Computed values

## Al3 Ir2 Pd1 in P4/mmm
DFT-r2SCAN results
ΔHf: -0.99 eV atom⁻¹

## Br1 Sb2 Sc1 Se4 in C2/m
DFT-r2SCAN results
ΔHf: -0.90 eV atom⁻¹

## S6 Sn2 Ti1 in C2/m
r2SCAN+D3(BJ) results
ΔHf: -0.88 eV atom⁻¹

## Ba2 Mg2 Se3 Te1 in Pm
PBEsol+D3(BJ) results
ΔHf: -1.50 eV atom⁻¹